DFT results

At the r2SCAN meta-GGA level, Hf-doped InGaZnO4 (R3m, 11.1% of Zn sites substituted, 1.4×10²¹ cm⁻³) (host crystal with unmixed Ga and Zn layers at its undoped r2SCAN lattice constants, regularly spaced neutral dopants, without spin-orbit effects) (remark: the same calculation in HSE06 missed its lab check) shows a calculated ΔEg (undoped host, same electron density, jellium background) of -0.001 eV, an absorption-edge upshift ΔE (undoped host + jellium, same electron concentration n) of 1.893 eV, an optical effective mass for the same electron doping modelled by a uniform neutralising background instead of dopants of 0.633 m_0 and an unscreened plasma frequency of the undoped host with the same number of electrons in a jellium background of 2.44 eV.

According to TASK on r²SCAN geometries, β-Ga2O3 (space group C2/m) doped with 9.5×10²⁰ cm⁻³ Si substituting for 2.5% of the Ga (ordered array of neutral impurities, 4 nearest-neighbor O, pure host's r2SCAN lattice, spin-orbit coupling neglected) (remark: the same calculation in HSE06 missed its lab check) has a calculated ΔEg (undoped host, same electron density, jellium background) of -0.034 eV, an absorption-edge upshift ΔE (undoped host + jellium, same electron concentration n) of 0.953 eV, an optical effective mass for the same electron doping modelled by a uniform neutralising background instead of dopants of 0.437 m_0 and an unscreened plasma frequency of the undoped host with the same number of electrons in a jellium background of 1.73 eV.